Relaxed structures from a DFT study of these cases:
- acetic acid adsorbed on bare cubic TaN(100), distorted
- the reaction AcOH → C2H3O* + HO* (AcOH = acetic acid) on bare cubic TaN(100), distorted
- the reaction AcOH → OAc* + H* (by O-H scission, with the H going to the surface's N; AcOH = acetic acid) on bare cubic TaN(100), distorted
- the reaction AcOH → OAc* + H* (by O-H scission, on the surface's metal atoms; AcOH = acetic acid) on bare cubic TaN(100), distorted

They can include metastable forms and reference structures, such as a clean host or a free molecule. Learned potentials proposed many of the starting structures, and made any amorphous part.

A slab (C2H4N48O2Ta48), relaxed in r2SCAN+rVV10 with the first 32 atoms held:
104
Lattice="12.4087 0 0 0 12.4087 0 0 0 22.5" pbc="T T F"
N 0 0 6
N 3.102 0 6
N 6.204 0 6
N 9.306 0 6
Ta 1.551 1.551 6
Ta 4.653 1.551 6
Ta 7.755 1.551 6
Ta 10.858 1.551 6
N 0 3.102 6
N 3.102 3.102 6
N 6.204 3.102 6
N 9.306 3.102 6
Ta 1.551 4.653 6
Ta 4.653 4.653 6
Ta 7.755 4.653 6
Ta 10.858 4.653 6
N 0 6.204 6
N 3.102 6.204 6
N 6.204 6.204 6
N 9.306 6.204 6
Ta 1.551 7.755 6
Ta 4.653 7.755 6
Ta 7.755 7.755 6
Ta 10.858 7.755 6
N 0 9.306 6
N 3.102 9.306 6
N 6.204 9.306 6
N 9.306 9.306 6
Ta 1.551 10.858 6
Ta 4.653 10.858 6
Ta 7.755 10.858 6
Ta 10.858 10.858 6
Ta 9.132 0.046 8.126
N 4.631 1.357 8.131
N 10.853 1.389 8.148
N 1.609 1.716 8.109
N 7.767 1.756 8.109
Ta 3.284 3.106 8.129
Ta 9.487 3.111 8.123
N 1.61 4.501 8.112
N 7.762 4.454 8.1
N 10.862 4.829 8.149
N 4.633 4.853 8.125
Ta 2.931 6.236 8.147
Ta 9.134 6.163 8.133
N 4.66 7.597 8.124
N 10.83 7.563 8.124
N 7.815 7.908 8.126
N 1.561 7.958 8.102
Ta 3.295 9.311 8.109
Ta 9.48 9.313 8.143
N 1.561 10.67 8.105
N 7.807 10.711 8.124
N 4.661 11.026 8.123
N 10.83 11.062 8.124
Ta 2.924 12.392 8.144
Ta 0.129 0.013 8.218
Ta 6.08 3.102 8.235
Ta 12.341 3.108 8.221
Ta 0.134 6.204 8.221
Ta 6.342 6.218 8.217
Ta 12.284 9.313 8.234
Ta 6.339 12.404 8.234
Ta 6.119 9.3 8.256
Ta 7.678 1.536 10.206
Ta 1.446 1.616 10.226
Ta 4.762 1.639 10.226
Ta 1.445 4.591 10.23
Ta 4.764 4.568 10.22
Ta 7.687 4.672 10.196
Ta 1.468 7.732 10.195
Ta 7.654 7.85 10.241
Ta 10.951 7.835 10.22
Ta 7.662 10.801 10.244
Ta 10.947 10.787 10.22
Ta 1.454 10.891 10.199
Ta 11.006 1.662 10.25
Ta 11.008 4.552 10.251
N 3.094 6.216 10.33
N 9.283 6.232 10.316
N 3.082 9.317 10.315
Ta 4.775 10.764 10.316
N 3.09 12.406 10.329
N 9.283 12.392 10.32
N 3.12 3.106 10.419
N 9.335 3.106 10.388
Ta 4.769 7.848 10.389
N 9.332 9.312 10.447
N 6.191 6.204 10.546
N 6.18 0.01 10.58
N 12.368 0.012 10.609
N 12.372 6.203 10.605
N 6.279 3.106 10.719
N 0.063 9.312 10.704
N 0.032 3.106 10.951
N 6.298 9.335 11.23
O 4.807 8.135 12.447
C 5.635 9.186 12.534
O 4.764 10.484 12.517
H 3.902 10.207 12.861
H 7.181 8.393 13.749
C 6.497 9.245 13.763
H 7.074 10.17 13.778
H 5.88 9.182 14.659

A slab (C2H4N48O2Ta48), relaxed in r2SCAN+rVV10 with the first 32 atoms held:
104
Lattice="12.4087 0 0 0 12.4087 0 0 0 22.5" pbc="T T F"
N 0 0 6
N 3.102 0 6
N 6.204 0 6
N 9.306 0 6
Ta 1.551 1.551 6
Ta 4.653 1.551 6
Ta 7.755 1.551 6
Ta 10.858 1.551 6
N 0 3.102 6
N 3.102 3.102 6
N 6.204 3.102 6
N 9.306 3.102 6
Ta 1.551 4.653 6
Ta 4.653 4.653 6
Ta 7.755 4.653 6
Ta 10.858 4.653 6
N 0 6.204 6
N 3.102 6.204 6
N 6.204 6.204 6
N 9.306 6.204 6
Ta 1.551 7.755 6
Ta 4.653 7.755 6
Ta 7.755 7.755 6
Ta 10.858 7.755 6
N 0 9.306 6
N 3.102 9.306 6
N 6.204 9.306 6
N 9.306 9.306 6
Ta 1.551 10.858 6
Ta 4.653 10.858 6
Ta 7.755 10.858 6
Ta 10.858 10.858 6
Ta 9.172 0.005 8.115
N 4.619 1.347 8.102
N 10.859 1.377 8.149
N 1.586 1.725 8.094
N 7.768 1.725 8.143
Ta 3.314 3.07 8.143
Ta 9.453 3.094 8.111
N 1.607 4.455 8.104
N 7.753 4.498 8.115
N 4.604 4.822 8.13
N 10.853 4.819 8.137
Ta 9.16 6.208 8.115
N 4.597 7.586 8.132
N 10.863 7.574 8.135
N 1.604 7.942 8.104
N 7.745 7.908 8.117
Ta 3.313 9.336 8.147
Ta 9.442 9.284 8.116
N 1.582 10.669 8.095
N 7.773 10.687 8.138
N 10.846 11.015 8.149
N 4.622 11.059 8.099
Ta 6.306 0.002 8.236
Ta 6.055 3.104 8.196
Ta 12.324 3.101 8.234
Ta 0.154 6.197 8.197
Ta 2.895 6.199 8.16
Ta 6.05 9.303 8.185
Ta 12.32 9.298 8.235
Ta 0.15 12.401 8.207
Ta 2.894 12.401 8.166
Ta 6.306 6.216 8.272
Ta 7.626 1.436 10.24
Ta 4.761 1.48 10.216
Ta 1.433 1.615 10.216
Ta 10.983 1.663 10.241
Ta 10.993 4.538 10.235
Ta 1.441 4.582 10.221
Ta 4.762 4.743 10.238
Ta 4.772 7.644 10.237
Ta 1.438 7.818 10.221
Ta 10.982 7.86 10.234
Ta 10.981 10.737 10.243
Ta 1.433 10.788 10.217
Ta 4.759 10.934 10.211
Ta 7.627 10.975 10.235
N 3.143 3.118 10.349
N 9.313 3.111 10.335
Ta 7.645 4.766 10.309
N 9.336 6.199 10.3
N 3.142 9.283 10.343
N 9.309 9.296 10.34
N 3.064 0 10.386
N 3.06 6.201 10.39
Ta 7.651 7.653 10.388
N 9.297 12.407 10.356
N 6.224 3.092 10.522
N 6.216 9.317 10.497
N 12.378 6.199 10.555
N 12.371 12.403 10.555
N 0.034 3.098 10.903
N 0.033 9.303 10.896
N 6.17 12.407 10.891
N 6.137 6.18 11.225
O 7.619 7.381 12.447
O 7.661 5.033 12.514
C 6.795 6.327 12.536
H 8.527 5.303 12.854
H 5.245 7.122 13.743
H 5.35 5.344 13.775
C 5.928 6.269 13.761
H 6.542 6.333 14.66

A slab (C2H4N48O2Ta48), relaxed in r2SCAN+rVV10 with the first 32 atoms held:
104
Lattice="12.4087 0 0 0 12.4087 0 0 0 22.5" pbc="T T F"
N 0 0 6
N 3.102 0 6
N 6.204 0 6
N 9.306 0 6
Ta 1.551 1.551 6
Ta 4.653 1.551 6
Ta 7.755 1.551 6
Ta 10.858 1.551 6
N 0 3.102 6
N 3.102 3.102 6
N 6.204 3.102 6
N 9.306 3.102 6
Ta 1.551 4.653 6
Ta 4.653 4.653 6
Ta 7.755 4.653 6
Ta 10.858 4.653 6
N 0 6.204 6
N 3.102 6.204 6
N 6.204 6.204 6
N 9.306 6.204 6
Ta 1.551 7.755 6
Ta 4.653 7.755 6
Ta 7.755 7.755 6
Ta 10.858 7.755 6
N 0 9.306 6
N 3.102 9.306 6
N 6.204 9.306 6
N 9.306 9.306 6
Ta 1.551 10.858 6
Ta 4.653 10.858 6
Ta 7.755 10.858 6
Ta 10.858 10.858 6
Ta 9.18 0.049 8.112
N 4.615 1.362 8.112
N 10.889 1.38 8.139
N 1.574 1.724 8.096
Ta 3.303 3.07 8.14
Ta 9.455 3.076 8.106
N 1.602 4.457 8.109
N 7.776 4.509 8.124
N 4.586 4.828 8.099
Ta 9.171 6.24 8.125
N 4.595 7.582 8.115
N 10.876 7.574 8.147
N 1.589 7.946 8.099
Ta 9.437 9.269 8.115
N 1.591 10.665 8.097
N 7.788 10.715 8.118
N 4.612 11.047 8.096
N 10.828 11.014 8.145
Ta 6.297 0.022 8.23
N 7.75 1.744 8.158
Ta 6.056 3.109 8.188
Ta 12.32 3.111 8.242
N 10.838 4.82 8.154
Ta 0.155 6.194 8.202
Ta 2.888 6.207 8.166
N 7.736 7.913 8.162
Ta 3.316 9.312 8.161
Ta 6.036 9.291 8.164
Ta 12.317 9.306 8.237
Ta 0.156 12.392 8.21
Ta 2.896 12.405 8.164
Ta 6.264 6.245 8.271
Ta 4.776 1.478 10.23
Ta 1.438 1.61 10.216
Ta 10.97 1.665 10.234
Ta 10.983 4.547 10.247
Ta 1.434 4.581 10.229
Ta 4.748 4.713 10.205
Ta 7.662 4.729 10.207
Ta 1.44 7.818 10.218
Ta 10.983 7.869 10.242
Ta 10.982 10.746 10.24
Ta 1.438 10.8 10.217
Ta 4.769 10.991 10.207
Ta 7.634 11.012 10.218
Ta 7.623 1.453 10.254
N 3.138 3.117 10.348
N 9.306 3.113 10.346
N 3.142 9.306 10.317
N 9.312 9.307 10.328
N 3.059 0.01 10.398
N 9.309 0.014 10.355
N 3.076 6.204 10.381
N 9.303 6.204 10.36
Ta 7.611 7.643 10.399
Ta 4.825 7.652 10.393
N 6.234 9.375 10.374
N 12.369 0 10.56
N 6.232 3.096 10.56
N 12.374 6.2 10.562
N 6.192 0.007 10.944
N 0.03 3.096 10.892
N 0.039 9.31 10.885
N 6.212 5.998 11.192
H 6.232 5.941 12.219
O 7.351 8.038 12.486
O 5.093 8.055 12.478
C 6.22 8.23 13.043
H 6.258 9.826 14.415
C 6.221 8.733 14.452
H 5.307 8.443 14.965
H 7.104 8.386 14.983

A slab (C2H4N48O2Ta48), relaxed in r2SCAN+rVV10 with the first 32 atoms held:
104
Lattice="12.4087 0 0 0 12.4087 0 0 0 22.5" pbc="T T F"
N 0 0 6
N 3.102 0 6
N 6.204 0 6
N 9.306 0 6
Ta 1.551 1.551 6
Ta 4.653 1.551 6
Ta 7.755 1.551 6
Ta 10.858 1.551 6
N 0 3.102 6
N 3.102 3.102 6
N 6.204 3.102 6
N 9.306 3.102 6
Ta 1.551 4.653 6
Ta 4.653 4.653 6
Ta 7.755 4.653 6
Ta 10.858 4.653 6
N 0 6.204 6
N 3.102 6.204 6
N 6.204 6.204 6
N 9.306 6.204 6
Ta 1.551 7.755 6
Ta 4.653 7.755 6
Ta 7.755 7.755 6
Ta 10.858 7.755 6
N 0 9.306 6
N 3.102 9.306 6
N 6.204 9.306 6
N 9.306 9.306 6
Ta 1.551 10.858 6
Ta 4.653 10.858 6
Ta 7.755 10.858 6
Ta 10.858 10.858 6
Ta 2.906 0 8.134
N 4.597 1.368 8.1
N 10.812 1.376 8.102
N 1.556 1.736 8.142
N 7.78 1.737 8.139
N 1.563 4.465 8.134
N 7.756 4.469 8.125
N 4.599 4.8 8.132
N 10.802 4.824 8.107
Ta 2.915 6.205 8.107
N 4.599 7.609 8.131
N 10.8 7.586 8.108
N 1.563 7.946 8.134
N 7.757 7.939 8.126
N 1.554 10.673 8.141
N 7.777 10.671 8.141
N 4.598 11.039 8.102
N 10.813 11.033 8.1
Ta 9.115 12.407 8.128
Ta 0.086 0.002 8.219
Ta 6.282 -0.001 8.204
Ta 3.283 3.092 8.17
Ta 6.055 3.095 8.202
Ta 9.489 3.096 8.151
Ta 12.268 3.101 8.198
Ta 0.064 6.206 8.203
Ta 6.222 6.203 8.247
Ta 9.118 6.204 8.153
Ta 3.282 9.317 8.17
Ta 6.055 9.312 8.207
Ta 9.487 9.314 8.151
Ta 12.266 9.308 8.197
Ta 1.404 1.451 10.243
Ta 4.752 1.482 10.215
Ta 7.604 1.451 10.242
Ta 10.947 1.487 10.213
Ta 7.676 4.72 10.215
Ta 10.96 4.749 10.225
Ta 1.389 4.753 10.231
Ta 1.389 7.655 10.232
Ta 7.676 7.69 10.215
Ta 10.961 7.659 10.227
Ta 4.753 10.929 10.218
Ta 10.947 10.921 10.212
Ta 1.405 10.957 10.242
Ta 7.604 10.958 10.244
N 3.104 3.115 10.283
N 9.302 3.11 10.309
N 3.015 6.205 10.299
N 3.103 9.294 10.283
N 9.302 9.299 10.309
N 3.064 0.001 10.411
N 9.263 0.001 10.407
Ta 4.764 4.786 10.374
Ta 4.764 7.627 10.372
N 9.298 6.205 10.454
N 0.005 3.099 10.56
N 6.233 3.107 10.556
N 0.005 9.309 10.559
N 6.233 9.303 10.561
N 6.169 0.002 10.922
N 12.366 0 10.897
N 12.39 6.204 10.959
N 6.41 6.206 11.179
H 6.456 6.206 12.207
O 4.318 5.078 12.449
O 4.319 7.338 12.448
C 4.108 6.208 12.996
H 2.447 6.2 14.288
C 3.538 6.209 14.38
H 3.836 5.313 14.919
H 3.823 7.111 14.914

A slab (C2H4N48O2Ta48), relaxed in r2SCAN+rVV10 with the first 32 atoms held:
104
Lattice="12.4087 0 0 0 12.4087 0 0 0 22.5" pbc="T T F"
N 0 0 6
N 3.102 0 6
N 6.204 0 6
N 9.306 0 6
Ta 1.551 1.551 6
Ta 4.653 1.551 6
Ta 7.755 1.551 6
Ta 10.858 1.551 6
N 0 3.102 6
N 3.102 3.102 6
N 6.204 3.102 6
N 9.306 3.102 6
Ta 1.551 4.653 6
Ta 4.653 4.653 6
Ta 7.755 4.653 6
Ta 10.858 4.653 6
N 0 6.204 6
N 3.102 6.204 6
N 6.204 6.204 6
N 9.306 6.204 6
Ta 1.551 7.755 6
Ta 4.653 7.755 6
Ta 7.755 7.755 6
Ta 10.858 7.755 6
N 0 9.306 6
N 3.102 9.306 6
N 6.204 9.306 6
N 9.306 9.306 6
Ta 1.551 10.858 6
Ta 4.653 10.858 6
Ta 7.755 10.858 6
Ta 10.858 10.858 6
N 4.602 1.37 8.106
N 10.824 1.381 8.133
N 7.772 1.721 8.14
N 1.56 1.756 8.104
Ta 9.446 3.131 8.128
N 1.549 4.448 8.103
N 7.741 4.477 8.13
N 4.609 4.829 8.106
N 10.875 4.832 8.113
Ta 9.169 6.178 8.132
N 4.596 7.556 8.104
N 10.839 7.588 8.142
N 1.618 7.943 8.101
N 7.784 7.915 8.136
Ta 9.459 9.317 8.112
N 1.612 10.681 8.103
N 7.755 10.673 8.14
N 4.608 11.043 8.105
Ta 9.148 12.394 8.112
Ta 0.137 0.004 8.21
Ta 2.893 0.019 8.15
Ta 3.299 3.102 8.155
Ta 6.05 3.094 8.186
Ta 0.146 6.21 8.209
Ta 2.891 6.182 8.155
Ta 6.285 6.202 8.221
Ta 3.327 9.303 8.157
Ta 6.063 9.295 8.189
Ta 12.333 9.316 8.216
N 10.851 11.037 8.153
Ta 6.288 12.407 8.227
Ta 12.264 3.108 8.265
Ta 7.63 1.436 10.24
Ta 1.485 1.522 10.2
Ta 4.778 1.471 10.222
Ta 10.956 1.643 10.22
Ta 1.467 4.674 10.201
Ta 4.759 4.732 10.219
Ta 7.594 4.75 10.225
Ta 4.754 7.67 10.221
Ta 7.595 7.659 10.228
Ta 1.442 7.85 10.218
Ta 11.012 7.915 10.24
Ta 1.434 10.786 10.225
Ta 10.99 10.757 10.249
Ta 4.768 10.941 10.226
Ta 7.632 10.972 10.238
N 3.139 3.099 10.343
N 9.278 3.079 10.338
Ta 10.951 4.534 10.299
N 9.32 9.312 10.342
N 3.061 6.221 10.403
N 9.284 6.211 10.399
N 3.137 9.314 10.361
N 3.073 12.392 10.402
N 9.297 12.406 10.353
N 6.219 3.096 10.544
N 12.375 6.234 10.531
N 6.227 9.309 10.544
N 12.372 0 10.585
N 0.116 3.069 10.657
N 6.175 6.204 10.921
N 0.037 9.322 10.948
N 6.186 12.405 10.926
H 9.45 6.244 11.965
O 10.899 4.486 12.475
O 9.581 6.217 13.007
C 10.372 5.235 13.318
C 10.628 5.054 14.773
H 11.25 4.181 14.942
H 11.123 5.947 15.159
H 9.68 4.96 15.303

A slab (C2H4N48O2Ta48), relaxed in r2SCAN+rVV10 with the first 32 atoms held:
104
Lattice="12.4087 0 0 0 12.4087 0 0 0 22.5" pbc="T T F"
N 0 0 6
N 3.102 0 6
N 6.204 0 6
N 9.306 0 6
Ta 1.551 1.551 6
Ta 4.653 1.551 6
Ta 7.755 1.551 6
Ta 10.858 1.551 6
N 0 3.102 6
N 3.102 3.102 6
N 6.204 3.102 6
N 9.306 3.102 6
Ta 1.551 4.653 6
Ta 4.653 4.653 6
Ta 7.755 4.653 6
Ta 10.858 4.653 6
N 0 6.204 6
N 3.102 6.204 6
N 6.204 6.204 6
N 9.306 6.204 6
Ta 1.551 7.755 6
Ta 4.653 7.755 6
Ta 7.755 7.755 6
Ta 10.858 7.755 6
N 0 9.306 6
N 3.102 9.306 6
N 6.204 9.306 6
N 9.306 9.306 6
Ta 1.551 10.858 6
Ta 4.653 10.858 6
Ta 7.755 10.858 6
Ta 10.858 10.858 6
Ta 2.895 0.023 8.146
N 4.608 1.382 8.104
N 10.828 1.393 8.114
N 7.756 1.713 8.105
N 1.539 1.766 8.099
Ta 3.286 3.119 8.144
Ta 9.446 3.154 8.14
N 1.53 4.455 8.085
N 7.733 4.501 8.138
N 4.64 4.849 8.114
N 10.892 4.84 8.051
Ta 2.913 6.187 8.144
Ta 9.176 6.174 8.123
N 4.639 7.548 8.109
N 10.852 7.596 8.145
N 1.618 7.944 8.111
N 7.78 7.912 8.132
Ta 3.327 9.297 8.141
Ta 9.465 9.32 8.116
N 1.614 10.678 8.107
N 4.6 11.044 8.103
N 10.859 11.035 8.145
Ta 9.162 12.402 8.122
Ta 0.131 0.014 8.218
Ta 6.049 3.114 8.183
Ta 0.15 6.211 8.209
Ta 6.071 9.297 8.198
Ta 12.331 9.311 8.226
N 7.765 10.674 8.157
Ta 6.29 12.392 8.218
Ta 12.21 3.108 8.291
Ta 6.34 6.18 8.298
Ta 4.767 1.431 10.208
Ta 7.632 1.409 10.214
Ta 1.496 1.494 10.19
Ta 1.516 4.739 10.18
Ta 4.756 4.663 10.208
Ta 7.67 7.639 10.226
Ta 4.723 7.75 10.206
Ta 1.441 7.835 10.218
Ta 10.997 7.866 10.245
Ta 10.974 10.745 10.243
Ta 1.443 10.789 10.224
Ta 4.765 10.934 10.222
N 3.155 3.09 10.345
N 9.211 3.062 10.279
N 9.33 6.216 10.334
Ta 7.623 10.949 10.253
Ta 10.941 1.66 10.369
Ta 10.904 4.502 10.406
N 3.075 6.237 10.413
N 3.134 9.318 10.379
N 9.318 9.299 10.354
N 3.075 12.378 10.417
N 9.288 12.384 10.367
N 0.181 3.105 10.51
N 6.198 3.061 10.461
Ta 7.672 4.725 10.459
N 12.376 6.205 10.551
N 6.238 9.298 10.561
N 12.376 12.398 10.575
N 6.108 6.25 10.716
N 0.034 9.316 10.909
N 6.187 12.393 10.93
O 10.816 2.322 12.386
C 10.832 3.615 12.407
O 7.726 4.705 12.404
H 8.289 4.038 12.81
C 10.822 4.233 13.768
H 10.228 5.15 13.776
H 11.849 4.526 14.02
H 10.471 3.537 14.535

A slab (C2H4N48O2Ta48), relaxed in r2SCAN+rVV10 with the first 32 atoms held:
104
Lattice="12.4087 0 0 0 12.4087 0 0 0 22.5" pbc="T T F"
N 0 0 6
N 3.102 0 6
N 6.204 0 6
N 9.306 0 6
Ta 1.551 1.551 6
Ta 4.653 1.551 6
Ta 7.755 1.551 6
Ta 10.858 1.551 6
N 0 3.102 6
N 3.102 3.102 6
N 6.204 3.102 6
N 9.306 3.102 6
Ta 1.551 4.653 6
Ta 4.653 4.653 6
Ta 7.755 4.653 6
Ta 10.858 4.653 6
N 0 6.204 6
N 3.102 6.204 6
N 6.204 6.204 6
N 9.306 6.204 6
Ta 1.551 7.755 6
Ta 4.653 7.755 6
Ta 7.755 7.755 6
Ta 10.858 7.755 6
N 0 9.306 6
N 3.102 9.306 6
N 6.204 9.306 6
N 9.306 9.306 6
Ta 1.551 10.858 6
Ta 4.653 10.858 6
Ta 7.755 10.858 6
Ta 10.858 10.858 6
N 4.637 1.356 8.109
N 1.612 1.707 8.111
N 7.755 1.749 8.094
Ta 3.28 3.103 8.14
Ta 9.475 3.101 8.119
N 1.6 4.489 8.103
N 7.759 4.454 8.123
N 4.618 4.856 8.133
Ta 2.907 6.222 8.148
Ta 9.147 6.155 8.12
N 10.829 7.562 8.14
N 1.575 7.948 8.11
N 7.813 7.898 8.117
Ta 3.301 9.312 8.12
Ta 9.48 9.313 8.143
N 1.578 10.665 8.103
N 7.811 10.701 8.075
N 4.66 11.023 8.115
N 10.835 11.056 8.128
Ta 0.138 0.006 8.206
Ta 9.134 0.028 8.152
N 10.851 1.379 8.154
Ta 6.071 3.109 8.234
Ta 12.335 3.094 8.223
N 10.859 4.814 8.153
Ta 0.131 6.203 8.209
Ta 6.328 6.205 8.233
N 4.645 7.584 8.153
Ta 6.137 9.325 8.245
Ta 12.304 9.305 8.227
Ta 2.924 12.385 8.155
Ta 6.351 12.386 8.214
Ta 7.692 1.53 10.184
Ta 1.442 1.635 10.23
Ta 4.738 1.656 10.204
Ta 1.448 4.571 10.223
Ta 4.751 4.605 10.227
Ta 7.661 4.709 10.217
Ta 1.45 7.787 10.213
Ta 7.652 7.78 10.242
Ta 10.963 7.844 10.241
Ta 1.45 10.822 10.206
Ta 10.97 10.757 10.231
Ta 11.011 1.661 10.256
Ta 11.008 4.53 10.253
N 3.09 6.216 10.327
N 9.275 6.221 10.319
Ta 4.762 7.815 10.253
Ta 7.637 10.781 10.295
N 3.095 12.396 10.314
N 9.287 12.402 10.32
N 3.121 3.113 10.445
N 9.327 3.106 10.379
N 3.105 9.291 10.376
N 9.318 9.294 10.43
Ta 4.771 10.779 10.388
N 6.159 0.038 10.483
N 12.38 0 10.565
N 12.376 6.198 10.568
N 6.271 3.107 10.688
N 6.157 6.205 10.659
N 0.038 9.3 10.816
N 0.029 3.102 10.973
N 6.23 9.184 11.204
O 5.027 10.629 12.448
C 6.08 9.824 12.516
O 7.389 10.753 12.498
H 8.106 10.262 12.924
H 7.085 8.357 13.739
C 6.178 8.967 13.75
H 5.317 8.296 13.769
H 6.153 9.592 14.643

A slab (C2H4N48O2Ta48), relaxed in r2SCAN+rVV10 with the first 32 atoms held:
104
Lattice="12.4087 0 0 0 12.4087 0 0 0 22.5" pbc="T T F"
N 0 0 6
N 3.102 0 6
N 6.204 0 6
N 9.306 0 6
Ta 1.551 1.551 6
Ta 4.653 1.551 6
Ta 7.755 1.551 6
Ta 10.858 1.551 6
N 0 3.102 6
N 3.102 3.102 6
N 6.204 3.102 6
N 9.306 3.102 6
Ta 1.551 4.653 6
Ta 4.653 4.653 6
Ta 7.755 4.653 6
Ta 10.858 4.653 6
N 0 6.204 6
N 3.102 6.204 6
N 6.204 6.204 6
N 9.306 6.204 6
Ta 1.551 7.755 6
Ta 4.653 7.755 6
Ta 7.755 7.755 6
Ta 10.858 7.755 6
N 0 9.306 6
N 3.102 9.306 6
N 6.204 9.306 6
N 9.306 9.306 6
Ta 1.551 10.858 6
Ta 4.653 10.858 6
Ta 7.755 10.858 6
Ta 10.858 10.858 6
Ta 0.133 0.047 8.128
N 4.709 1.361 8.115
N 10.82 1.372 8.142
N 7.703 1.73 8.101
Ta 12.276 3.043 8.111
N 1.535 4.484 8.123
N 7.681 4.49 8.109
N 10.9 4.792 8.144
N 4.668 4.865 8.092
Ta 0.15 6.213 8.123
Ta 6.383 6.247 8.125
N 10.853 7.559 8.15
N 1.541 7.947 8.112
N 7.767 7.94 8.102
Ta 3.248 9.326 8.137
Ta 5.999 9.265 8.118
Ta 12.23 9.289 8.115
N 7.733 10.644 8.092
N 1.49 10.716 8.125
N 4.727 11.023 8.09
N 10.878 11.031 8.136
N 1.587 1.72 8.159
Ta 3.246 3.105 8.217
Ta 5.993 3.11 8.151
Ta 9.377 3.099 8.225
Ta 9.16 6.187 8.214
Ta 3.03 12.407 8.23
Ta 6.428 12.391 8.157
Ta 9.156 12.391 8.204
Ta 3.005 6.248 8.274
N 4.642 7.611 8.282
Ta 9.406 9.285 8.261
Ta 4.536 1.446 10.238
Ta 7.876 1.631 10.229
Ta 10.738 1.662 10.245
Ta 10.741 4.536 10.244
Ta 4.599 4.57 10.196
Ta 7.902 4.552 10.222
Ta 1.657 4.733 10.216
N 6.256 6.12 10.239
Ta 1.653 7.642 10.215
Ta 10.732 7.859 10.246
Ta 7.859 10.841 10.204
Ta 10.744 10.76 10.231
Ta 4.515 10.927 10.2
Ta 1.66 10.992 10.225
Ta 1.684 1.441 10.261
Ta 7.802 7.749 10.276
N 6.173 9.333 10.255
N 12.392 9.302 10.347
N 12.404 0.005 10.361
N 0.006 3.101 10.357
N 6.181 3.068 10.398
N 0.004 6.193 10.367
N 3.058 9.306 10.412
N 6.235 12.406 10.374
N 9.347 0.012 10.573
N 3.065 3.074 10.6
N 9.35 6.178 10.561
N 3.174 6.161 10.714
Ta 4.63 7.687 10.668
N 9.254 9.322 10.799
N 9.304 3.091 10.951
N 3.115 12.393 10.951
O 7.062 7.694 12.4
C 5.536 7.34 12.532
O 4.744 8.42 12.567
H 7.194 8.531 12.872
H 6.049 5.45 13.389
C 5.438 6.325 13.622
H 4.397 6.014 13.723
H 5.775 6.732 14.582

A slab (C2H4N48O2Ta48), relaxed in r2SCAN+rVV10 with the first 32 atoms held:
104
Lattice="12.4087 0 0 0 12.4087 0 0 0 22.5" pbc="T T F"
N 0 0 6
N 3.102 0 6
N 6.204 0 6
N 9.306 0 6
Ta 1.551 1.551 6
Ta 4.653 1.551 6
Ta 7.755 1.551 6
Ta 10.858 1.551 6
N 0 3.102 6
N 3.102 3.102 6
N 6.204 3.102 6
N 9.306 3.102 6
Ta 1.551 4.653 6
Ta 4.653 4.653 6
Ta 7.755 4.653 6
Ta 10.858 4.653 6
N 0 6.204 6
N 3.102 6.204 6
N 6.204 6.204 6
N 9.306 6.204 6
Ta 1.551 7.755 6
Ta 4.653 7.755 6
Ta 7.755 7.755 6
Ta 10.858 7.755 6
N 0 9.306 6
N 3.102 9.306 6
N 6.204 9.306 6
N 9.306 9.306 6
Ta 1.551 10.858 6
Ta 4.653 10.858 6
Ta 7.755 10.858 6
Ta 10.858 10.858 6
Ta 0.277 0.015 8.149
Ta 6.453 0.015 8.149
N 4.8 1.4 8.093
N 11.008 1.364 8.094
N 7.71 1.779 8.13
N 1.567 4.439 8.11
N 7.816 4.428 8.126
N 4.478 4.83 8.083
N 10.703 4.835 8.091
Ta 2.819 6.209 8.136
Ta 6.185 6.204 8.142
N 4.47 7.57 8.096
N 10.688 7.58 8.095
N 1.591 7.991 8.134
N 7.831 7.984 8.131
N 1.504 10.639 8.12
N 7.695 10.64 8.139
N 4.814 11.021 8.087
N 11.013 11.046 8.096
Ta 3.105 0.037 8.202
Ta 9.293 0.001 8.162
N 1.514 1.754 8.163
Ta 3.249 3.023 8.18
Ta 9.472 3.044 8.175
Ta 6.047 3.18 8.181
Ta 12.233 3.154 8.175
Ta -0.001 6.212 8.159
Ta 9.027 6.201 8.157
Ta 6.065 9.213 8.158
Ta 12.235 9.25 8.16
Ta 3.266 9.366 8.171
Ta 9.47 9.376 8.176
Ta 7.893 1.444 10.222
Ta 10.745 1.464 10.209
Ta 1.398 4.771 10.202
Ta 4.766 4.758 10.197
Ta 7.619 4.767 10.212
Ta 10.95 4.756 10.206
Ta 1.408 7.658 10.216
Ta 4.751 7.665 10.203
Ta 7.604 7.656 10.215
Ta 10.96 7.671 10.204
Ta 1.64 10.916 10.19
Ta 4.582 10.914 10.184
Ta 7.895 10.966 10.227
Ta 10.746 10.956 10.207
N 3.074 3.236 10.305
N 0.04 0.004 10.413
N 6.239 -0.001 10.424
Ta 1.722 1.471 10.37
Ta 4.508 1.468 10.367
N 0.006 3.052 10.374
N 6.202 3.053 10.364
N 9.282 3.167 10.405
N 3.048 6.215 10.398
N 9.265 6.22 10.415
N 3.087 9.234 10.408
N 9.286 9.263 10.402
N 0.01 9.375 10.401
N 6.206 9.377 10.39
N 9.336 0 10.94
N 6.17 6.207 10.939
N 12.368 6.211 10.928
N 3.108 12.197 11.151
H 3.095 12.157 12.178
O 1.981 1.857 12.462
O 4.235 1.868 12.45
C 3.111 2.048 13.016
C 3.115 2.553 14.425
H 3.087 3.645 14.388
H 4.026 2.255 14.938
H 2.229 2.214 14.956
